Simulation summary

compound	symmetry	case	functional	remark	result
Y4ZnAl3	P4/mmm, No. 123	(110)-oriented surface, 10.0 Å thick film	r2SCAN	-	mean density of states in a window of roughly ±0.2 eV centred on EF 0.513 states/eV per atom
L21 ScCu2Al	-	neutral Cu on the Al site (Cu_Al), relative to the pure elements, supercell of 32 atoms	r2SCAN-L	doubtful: it includes the strain energy of another functional's geometry	formation enthalpy 1.28 eV